W3ReSSe7 (P1) by r2SCAN+D3(BJ) -> cell parameter a 3.261 Å, unit-cell edge length b 5.688 Å, c 13.45 Å
ordered Cd₀.₃₇₅Hg₀.₆₂₅Te (Cm, monoclinic), Bi_Te (site 6 of 8), substitution level 1/16 by MACE-MPA-0 (machine-learned potential) -> ΔE_sub 1.1 eV
HfTiNbSi₆ (Imm2, orthorhombic) by MS-B86bl (remark: doubtful: it includes the strain energy of another functional's geometry) -> heat of formation -0.3 eV/atom
MgPtNiAl (F4̄3m, cubic) by DFT (r2SCAN) -> density of states N(E) averaged over approximately E_F ± 0.2 eV 0.476 states/eV per atom, Fermi-surface average of v_F 6.744 10⁵ m/s
Ni₄ZnO₅ (Immm, orthorhombic) by hybrid DFT (HSE06) (remark: not the ground state) -> largest local spin magnetic moment μ_spin 1.759 Bohr magnetons
CsNa₂Bi(0001) surface (P3̄m1, trigonal), 11.4 Å thick film by hybrid DFT (HSE06) -> mean nearest-neighbor separation 3.373 Å, extent of the slab's atomic coordinates along the surface normal 9.210 Å, minimum nearest-neighbour distance 3.218 Å
Sc₅GeTe₄(100) surface (I4/m, tetragonal), 18.2 Å thick film by PET-OMat-S (machine-learned potential) -> γ_surf 0.6 J m-2
Y2TeS (P63/mmc), (11-20) surface, 10.0 Å film by DFT (r2SCAN) -> work function φ 2.9 eV